Computed values

When ordered GeS$_{1.5}$Te$_{0.5}$ [No. 156] (constrained to the Hf$_2$S$_3$Te lattice) is calculated with r2SCAN+rVV10, the lowest zone-centre optic mode frequency (negative when imaginary) is 20.16 cm⁻¹.
When SSn$_6$Te$_5$ [No. 164] is calculated with LDA, the lowest zone-centre optic mode frequency (negative when imaginary) is 16.17 cm⁻¹.
When Al$_2$Ru [No. 139] (-2.25% uniaxial deformation along [110]) is calculated with LDA, the lowest zone-centre optic mode frequency (negative when imaginary) is 257.9 cm⁻¹.
When ZnO [P3m1] is calculated with GGA-PBEsol, the lowest zone-centre optic mode frequency (negative when imaginary) is 48.18 cm⁻¹, the isotropic average of the lattice thermal conductivity tensor at room temperature is 33.65 W/mK, the κ$_{lat}$ ⊥ c at room temperature is 35.73 W/mK and the average lattice thermal conductivity of the isotopically pure crystal at room temperature is 36.90 W/mK. Experimentally, ZnO (wurtzite, P63mc) has a thermal conductivity of 0.54 W/(cm K) (approximate value) and a thermal conductivity of 60 W/(m K) (in the basal plane).
We ran SevenNet-l3i5 (machine-learned potential) on the scandium copper tin sulfide ScCuSnS3 [P21/m, monoclinic] (lattice fixed to that of YCuSnS3) and found that its lowest zone-centre optic mode frequency (negative when imaginary) is 43.96 cm⁻¹.
When B$_2$Ba$_2$CaO$_6$ [No. 166] is calculated with GGA-PBEsol, the lowest zone-centre optic mode frequency (negative when imaginary) is 54.53 cm⁻¹, the average electronic part of the relative permittivity is 3.525, the isotropic average of the lattice thermal conductivity tensor at room temperature is 1.450 W/mK, the average lattice thermal conductivity of the isotopically pure crystal at room temperature is 1.457 W/mK, the long-wavelength refractive index n$_∞$ averaged over polarisation directions is 1.877 and the extraordinary minus ordinary refractive index is -0.145.
When C$_2$NbTi$_3$ [No. 166] is calculated with MACE-MPA-0 (machine-learned potential), the lowest zone-centre optic mode frequency (negative when imaginary) is 165.1 cm⁻¹.
When Ga3BAs4 [P-4m2] is calculated with PET-MAD-S 1.6+D3(BJ) (machine-learned potential), the lowest zone-centre optic mode frequency (negative when imaginary) is 75.61 cm⁻¹.